DFT results

Task: estimate the DFT (r2SCAN) result for Li4Al3NbO8 in P3m1.
Answer: mean screening shift of O 1s 2.18 eV

Task: estimate the DFT (r2SCAN) result for BaAu₆O₄ in Fm-3m, #225.
Answer: mean screening shift of O 1s 1.05 eV